Computed values

Compound, Space group, Theory, Result
W4Cr5, I4/mmm, DFT-r2SCAN, main component V_zz of the EFG tensor at W -6.20 ×10²¹ V/m²; quadrupole asymmetry parameter for tungsten 0.09
Tl3USn2S6, C2/m, r2SCAN+rVV10, main component V_zz of the EFG tensor at Sn -0.67 ×10²¹ V/m²; quadrupole asymmetry parameter for tin 0.07
Cs4NaU3O12, Im-3m, DFT-r2SCAN, main component V_zz of the EFG tensor at Cs 3.92 ×10²¹ V/m²; quadrupole asymmetry parameter for cesium 0.00; absolute value of the nuclear quadrupole coupling constant of cesium 0.325 MHz; highest pure quadrupole resonance frequency of cesium 0.070 MHz; main component V_zz of the EFG tensor at Na 0.00 ×10²¹ V/m²
Cs2TlVF6, R-3m, r2SCAN+U, main component V_zz of the EFG tensor at V 8.48 ×10²¹ V/m²; quadrupole asymmetry parameter for vanadium 0.00; absolute value of the nuclear quadrupole coupling constant of vanadium 10.7 MHz; highest pure quadrupole resonance frequency of vanadium 2.28 MHz; main component V_zz of the EFG tensor at F 5.90 ×10²¹ V/m²; quadrupole asymmetry parameter for fluorine 0.32
ordered Rb0.5K1.5CdH4, P-3m1, DFT-r2SCAN, main component V_zz of the EFG tensor at Rb -7.56 ×10²¹ V/m²; quadrupole asymmetry parameter for rubidium 0.00; absolute value of the nuclear quadrupole coupling constant of rubidium 24.4 MHz; highest pure quadrupole resonance frequency of rubidium 12.2 MHz; main component V_zz of the EFG tensor at Cd -1.90 ×10²¹ V/m²; quadrupole asymmetry parameter for cadmium 0.00
Mg3Rh2IrSn3, P-62m, DFT-r2SCAN, main component V_zz of the EFG tensor at Sn 12.5 ×10²¹ V/m²; quadrupole asymmetry parameter for tin 0.57
ordered SrCu3Ga0.5Al0.5, R-3m, DFT-r2SCAN, main component V_zz of the EFG tensor at Al -2.31 ×10²¹ V/m²; quadrupole asymmetry parameter for aluminum 0.01; absolute value of the nuclear quadrupole coupling constant of aluminum 8.19 MHz; highest pure quadrupole resonance frequency of aluminum 2.46 MHz
La2PdAu3Zn4, P-4m2, DFT-r2SCAN, main component V_zz of the EFG tensor at La -1.78 ×10²¹ V/m²; quadrupole asymmetry parameter for lanthanum 0.78; absolute value of the nuclear quadrupole coupling constant of lanthanum 8.87 MHz; highest pure quadrupole resonance frequency of lanthanum 1.78 MHz; main component V_zz of the EFG tensor at Pd 8.77 ×10²¹ V/m²; quadrupole asymmetry parameter for palladium 0.00
SrAm3V4O16, P-4m2, DFT-r2SCAN, main component V_zz of the EFG tensor at Sr -2.72 ×10²¹ V/m²; quadrupole asymmetry parameter for strontium 0.83; absolute value of the nuclear quadrupole coupling constant of strontium 20.1 MHz; highest pure quadrupole resonance frequency of strontium 3.15 MHz
TaVI6, P-31m, r2SCAN+U+rVV10, main component V_zz of the EFG tensor at Ta -25.0 ×10²¹ V/m²; quadrupole asymmetry parameter for tantalum 0.00; absolute value of the nuclear quadrupole coupling constant of tantalum 1917 MHz; highest pure quadrupole resonance frequency of tantalum 411 MHz; main component V_zz of the EFG tensor at V -0.59 ×10²¹ V/m²; quadrupole asymmetry parameter for vanadium 0.00
Sr2MgZn4Ge3, P-4m2, DFT-r2SCAN, main component V_zz of the EFG tensor at Sr -3.11 ×10²¹ V/m²; quadrupole asymmetry parameter for strontium 0.86; absolute value of the nuclear quadrupole coupling constant of strontium 22.9 MHz; highest pure quadrupole resonance frequency of strontium 3.58 MHz; main component V_zz of the EFG tensor at Mg -1.84 ×10²¹ V/m²; quadrupole asymmetry parameter for magnesium 0.00
Y3PtIn3Si2, P-62m, DFT-r2SCAN, main component V_zz of the EFG tensor at Si -3.79 ×10²¹ V/m²; quadrupole asymmetry parameter for silicon 0.00